orthorhombic ThRhAl2 (Cmcm, no. 63) by r2SCAN -> atomic volume 20 A^3/atom
monoclinic GePH2 (C2, no. 5) by r2SCAN -> ΔHf 0.1 eV/atom
cubic KCo2F6 (F-43m, no. 216) by r2SCAN+U -> crystal density 3.66 g/cc, energy above the convex hull of competing phases 35 meV per atom
cubic As4O6 by HSE06+D3 -> net spin moment 0.0 μB/atom
cubic Ta2MoOs (Fm-3m, no. 225) by r2SCAN -> crystal density 16.60 g/cc, energy above the convex hull of competing phases -93 meV per atom, energy of cohesion 7.87 eV/atom, N(EF) 0.249 per eV per atom
orthorhombic Cs2SnI2Cl2 (Pbam, no. 55) by HSEsol -> ΔHf -1.5 eV/atom
Mg2ZrCd (R-3) by r2SCAN+rVV10 -> crystal density 4.86 g/cc, energy above the convex hull of competing phases 120 meV per atom, energy of cohesion 2.70 eV/atom, N(EF) 0.50 per eV per atom
orthorhombic ZrSBr (Pmmn, no. 59) by r2SCAN -> atomic volume 26 A^3/atom
La4Co3O10 (I4/mmm) by r2SCAN+U -> crystal density 7.25 g/cc, energy above the convex hull of competing phases 42 meV per atom, N(EF) 0.08 per eV per atom
FeC2N4H2 (Pnnm) by r2SCAN -> maximum spin polarization of the current over all directions 0.0 %, largest altermagnetic band splitting 0.00 eV, mean altermagnetic spin-splitting energy ⟨ΔE⟩ 0.000 eV, stabilization energy of the best altermagnetic state over the best non-altermagnetic state 0.0 meV per magnetic atom
tetragonal CaTiFe4P4 (P4/mmm, no. 123) by r2SCAN+rVV10 -> net spin moment 0.0 μB/atom
cubic LiSc2Pd (Fm-3m, no. 225) by PBE -> crystal density 4.54 g/cc, energy above the convex hull of competing phases 54 meV per atom, energy of cohesion 3.83 eV/atom, N(EF) 1.04 per eV per atom
rhombohedral Eu2PtAsCl (R3m, no. 160) by r2SCAN -> atomic volume 25 A^3/atom
monoclinic KNaSO4 (Cc, no. 9) by HSE06 -> net spin moment 0.0 μB/atom
monoclinic CsAg2Sc3Te6 (C2/m, no. 12) by HSEsol -> calculated band gap Eg 0.9 eV
tetragonal Mn2NiPd (I4/mmm, no. 139) by PBE -> net spin moment 0.0 μB/atom